- Ti6Si2C (space group P-62m): GAM density of states within about 0.2 eV of the Fermi level 0.398 states/eV per atom
- β-divanadium nitride: r2SCAN density 6.209 g/cm³, mean distance to the nearest neighbour 1.982 Å, lattice constant a 4.874 Å, lattice constant c 4.519 Å, mean distance from V to its 3 nearest neighbours 1.983 Å [experiment: density 5.99 g/cm³ (specific gravity), a = 4.91, c = 4.541 Å (β, hexagonal ε-Fe2N type, at nitrogen-rich phase boundary)]
- Hf2PdCu3 (space group P4mm): HSE06 density of states within about 0.2 eV of the Fermi level 0.311 states/eV per atom
- Sc3Ni2Zn (space group P4/mmm), -2.4% biaxial strain in the (100) plane: PET-OMat-S (machine-learned potential) (remark: without LO-TO splitting) highest zone-center phonon 268 cm-1
- Ba2TiTaO6 (space group Fm-3m): r2SCAN lattice constant a 8.108 Å, density 7.471 g/cm³, mean distance to the nearest neighbour 2.191 Å
- ScInN2 (space group P-4m2), +1.5% uniaxial strain along [001], other dimensions held: r2SCAN theoretical band gap 1.55 eV
- MoRh (space group P4/mmm): HSE06 density of states within about 0.2 eV of the Fermi level 0.363 states/eV per atom, mean Fermi velocity 9.832 10⁵ m/s
- Au2AgIn2Sn (space group P-4m2), -1.5% biaxial strain in the (001) plane: HSE12s volume 23.2 Å³/atom
- TaWMo2 (space group C2/m): WC density of states within about 0.2 eV of the Fermi level 0.415 states/eV per atom, mean Fermi velocity 7.490 10⁵ m/s
- Nb5Ge (space group Cmmm): PET-MAD-S 1.6 (machine-learned potential) bulk modulus 150 GPa
- half-Heusler TiNiGe (space group F-43m): LDA volume 14.2 Å³/atom
- InLaPt4 (space group F-43m): r2SCAN+SOC density of states within about 0.2 eV of the Fermi level 0.409 states/eV per atom
- HgSbP (space group Cm): HSE12s theoretical band gap 0.00 eV
- MgAu3In2 (space group P-3m1): MACE-MPA-0 (machine-learned potential) elastic constant C44 6.79 GPa, Poisson's ratio (Hill average) 0.433, longitudinal speed of sound in a polycrystal 2.531 km/s, transverse speed of sound in a polycrystal 0.869 km/s, elastic Debye temperature 108.3 K
- Hf2CAl (space group R3m): vdW-DF3-opt1 formation energy -0.73 eV/atom
- niobium subcarbide (space group P-3m1): mBEEF density of states within about 0.4 eV of the Fermi level 0.436 states/eV per atom
- TaZn2Al (space group P4/mmm): HSE06 elastic constant C33 240.8 GPa, elastic constant C44 102.9 GPa, Poisson's ratio (Hill average) 0.224, longitudinal speed of sound in a polycrystal 5.308 km/s, transverse speed of sound in a polycrystal 3.167 km/s, elastic Debye temperature 421.8 K
- RbNa2YCl6 (space group R3): HSE06 theoretical band gap 6.78 eV
- Re3S2SeTe3 (space group Cm), at 6 GPa: vdW-DF2 theoretical band gap 0.00 eV
- Au3InAl2 (space group P4/mmm): PBEsol lowest optical phonon at the zone centre (negative if imaginary) 14.96 cm⁻¹
- tetragonal silicon disulfide (space group I-42d), +2.25% shear strain between [110] and [001]: PET-OMAD-S (machine-learned potential) energy relative to the unstrained cell 1.072 meV/atom, shear stress 0.696 GPa
- Ti3NbSi8 (space group Cm): PBEsol formation energy -0.63 eV/atom
- yttrium disilicide (space group P6/mmm), +3.6% uniaxial strain along [1-100], other dimensions held: HSE06 lowest optical phonon at the zone centre (negative if imaginary) 129.6 cm⁻¹
- OsGe (space group P213): HISS lowest optical phonon at the zone centre (negative if imaginary) 115.7 cm⁻¹